With r2SCAN, we obtain for orthorhombic RhFeGe2 [Pmc21] a mean Bader charge (Fe) of 0.32 e, a mean Bader charge (Rh) of -0.47 e and a mean Bader charge (Ge) of 0.08 e. Calculations on hexagonal In3Au2RhMg3 [P-62m] with r2SCAN yield a mean Bader charge (Mg) of 1.59 e, a mean Bader charge (Rh) of -1.43 e, a mean Bader charge (Au) of -1.74 e and a mean Bader charge (In) of 0.05 e. Calculations on trigonal Cs3Cm(PO4)2 [P-3m1] with r2SCAN yield a mean Bader charge (Cs) of 0.87 e, a mean Bader charge (Cm) of 2.26 e, a mean Bader charge (P) of 3.85 e and a mean Bader charge (O) of -1.57 e. With r2SCAN, we obtain for monoclinic Zr2Bi5O12 [C2/m] a mean Bader charge (Bi) of 1.99 e, a mean Bader charge (Zr) of 2.63 e and a mean Bader charge (O) of -1.27 e. With r2SCAN, we obtain for monoclinic Bi2In8Ag [C2/m] a mean Bader charge (Ag) of -0.41 e, a mean Bader charge (In) of 0.14 e and a mean Bader charge (Bi) of -0.37 e. With r²SCAN+rVV10, we obtain for Pb2ZnCl6 [C2/c] a mean Bader charge (Pb) of 1.36 e, a mean Bader charge (Zn) of 1.19 e and a mean Bader charge (Cl) of -0.65 e. Calculations on SrRh3BAs [Cmcm] with r2SCAN yield a mean Bader charge (Sr) of 1.38 e, a mean Bader charge (Rh) of -0.43 e, a mean Bader charge (B) of 0.13 e and a mean Bader charge (As) of -0.23 e. Calculations on monoclinic InNaRb2Cl6 [P21/c] with r²SCAN+rVV10 yield a mean Bader charge (Rb) of 0.88 e, a mean Bader charge (Na) of 0.88 e, a mean Bader charge (In) of 1.76 e and a mean Bader charge (Cl) of -0.73 e. With r2SCAN, we obtain for monoclinic AlGa2Mg6 [C2/m] a mean Bader charge (Mg) of 1.07 e, a mean Bader charge (Ga) of -2.50 e and a mean Bader charge (Al) of -1.44 e. Calculations on tetragonal MnCr8 [I4/mmm] with r2SCAN yield a mean Bader charge (Cr) of 0.02 e and a mean Bader charge (Mn) of -0.13 e. With r²SCAN+rVV10, we obtain for monoclinic In2Ba3Sb4 [C2/m] a mean Bader charge (Ba) of 1.31 e, a mean Bader charge (In) of 0.38 e and a mean Bader charge (Sb) of -1.17 e. With r2SCAN, we obtain for tetragonal V3K5O10 [P41212] a mean Bader charge (K) of 0.87 e, a mean Bader charge (V) of 2.23 e and a mean Bader charge (O) of -1.10 e. With r2SCAN, we obtain for tetragonal InNiCo2C [P4/mmm] a mean Bader charge (Co) of 0.26 e, a mean Bader charge (Ni) of 0.14 e, a mean Bader charge (In) of 0.52 e and a mean Bader charge (C) of -1.20 e. With r²SCAN+U, we obtain for monoclinic CrZn2F6 [P21/c] a mean Bader charge (Zn) of 1.52 e, a mean Bader charge (Cr) of 1.60 e and a mean Bader charge (F) of -0.77 e. Calculations on triclinic Ni2CuTeO6 [P1] with r²SCAN+U yield a mean Bader charge (Cu) of 1.29 e, a mean Bader charge (Ni) of 1.34 e, a mean Bader charge (Te) of 3.36 e and a mean Bader charge (O) of -1.22 e. With r²SCAN+rVV10, we obtain for monoclinic ZrNa2Sb2Se6 [C2/m] a mean Bader charge (Na) of 0.86 e, a mean Bader charge (Zr) of 2.04 e, a mean Bader charge (Sb) of 1.09 e and a mean Bader charge (Se) of -0.99 e.